Ti2MnFeCo4 in P4/mmm | r2SCAN meta-GGA | maximum local magnetic moment 3.43 Bohr magnetons | saturation magnetization 1.24 T | Fermi-level spin polarization magnitude 53 % | lowest energy among non-FM spin configurations, referenced to FM 118 meV per magnetic atom